DFT results

rev-vdW-DF2//r²SCAN+rVV10 gives the reaction O-GeCl3* + Sb(SiMe3)3 → O-GeCl2(Sb(SiMe3)2)* + SiMe3Cl (ligand swap with a co-reactant; following O-H* + GeCl4 → O-GeCl3* + HCl; the grafted Ge is bonded to one O of the surface) on alpha-cristobalite SiO<sub>2</sub> (101) surface, single silanol coverage 4.9 /nm² (1.63 nm² supercell) (remark: not checked against measurements; that state lies past the path's highest saddle) a reactant adsorption energy (negative if bound) of -0.93 eV.